Calculations on strontium-doped TiO2 anatase with interstitial hydrogen (1 Sr in place of Ti and 2 H_int in 16 formula units) (lowest in energy of the arrangements tried, relaxed to σ_ij = 0, C2 space group, ideal anatase frame with a ≤ b, one domain, fixed-strain response at 0 K) with r²SCAN+rVV10 with PBEsol's Born charges and ε∞ (remark: this method missed its lab check) yield a secant permittivity along b between ±1 MV/cm of 43.3, a change in b-axis polarization from 0 to 1 MV/cm, for the stiffer sign of the field of 3.73 μC/cm2, a stored energy density at 1 MV/cm along the b axis for the stiffer field polarity of 1.86 J/cm³, a P_ind along b at 1 MV/cm (softer field polarity) of 3.76 μC/cm2 and an energy stored per unit volume in a 1 MV/cm field along the softer of the ±b directions of 1.88 J/cm³. Calculations on gallium-doped TiO2 anatase with interstitial hydrogen (1 Ga in place of Ti and 1 H_int in 8 formula units) (lowest in energy of the arrangements tried, relaxed to σ_ij = 0, P1 space group, ideal anatase frame with a ≤ b, one domain, fixed-strain response at 0 K) with r²SCAN+rVV10 with PBEsol's Born charges and ε∞ (remark: this method missed its lab check) yield a secant permittivity along b between ±1 MV/cm of 52.8, a change in b-axis polarization from 0 to 1 MV/cm, for the stiffer sign of the field of 4.51 μC/cm2, a stored energy density at 1 MV/cm along the b axis for the stiffer field polarity of 2.22 J/cm³, a P_ind along b at 1 MV/cm (softer field polarity) of 4.66 μC/cm2 and an energy stored per unit volume in a 1 MV/cm field along the softer of the ±b directions of 2.32 J/cm³. Calculations on rutile-structured TiO2 ((111) epilayer, in-plane biaxial strain -2%, space group C2/m, rutile prototype axes a ≤ b, monodomain, strain clamped, T = 0 K) with r²SCAN+rVV10 with PBEsol's Born charges and ε∞ (remark: this method missed its lab check; functionals disagree on whether it's polar; undoped rutile TiO2 comes out much too soft) yield a ΔD/(ε_0 ΔE) normal to the film between E = ±1 MV/cm of 266, an out-of-plane induced polarization at 1 MV/cm of 23.44 μC/cm2 and a stored energy density at an out-of-plane field of 1 MV/cm of 8.60 J/cm³. Calculations on Al-doped rutile TiO2 with 2 Al replacing Ti and 1 O vacancy per 16 formula units (min-energy config. found, (100) film, +2% biaxial strain, SG P1, ideal rutile axes, monodomain, 0 K, const. strain) with DFT-PBEsol (remark: the same calculation in r2SCAN+rVV10 missed its lab check; the rutile cell can't hold a distortion that may lower it; the cell is polar, so this may be a frozen ferroelectric's response; undoped rutile TiO2 comes out much too soft) yield a ΔD/(ε_0 ΔE) normal to the film between E = ±1 MV/cm of 77.6, a field-induced polarization perpendicular to the film at 1 MV/cm, for the stiffer field polarity of 6.75 μC/cm2 and an out-of-plane energy storage density at 1 MV/cm (stiffer polarity) of 3.37 J/cm³.